{"formula": "baddeleyite-type HfO2", "case": "Y substituting for Hf neighboring a Li interstitial (Y_Hf–Li_i), charge 0, atom: Li with 5 O at 1.82 to 2.15 Å and 3 Hf at 2.43 to 2.85 Å, part of the defect", "xc": "HSE06 ΔSCF on r²SCAN geometries", "remark": "such values missed their lab check, which had only other elements", "Li 1s BE shift referenced to the lithium-on-hafnium defect with charge -3 [eV]": 0.82}
{"formula": "β-Ga2O3", "sg": "C2/m", "case": "Li on Ga's site next to Zr on Ga's site, charge -1, on the Ga site with 6 O at 1.94 to 2.07 Å, atom: Li with 6 O at 1.95 to 2.36 Å, part of the defect", "xc": "r²SCAN ΔSCF", "remark": "such values missed their lab check, which had only other elements", "Li 1s BE shift referenced to the lithium-on-gallium defect with charge -2 [eV]": 0.58, "initial-state contribution to the Li 1s core-level shift relative to substitutional Li on the Ga site in charge state -2 [eV]": 0.60, "final-state relaxation contribution to the Li 1s BE shift (reference: Li on the Ga sublattice at charge -2) [eV]": -0.02}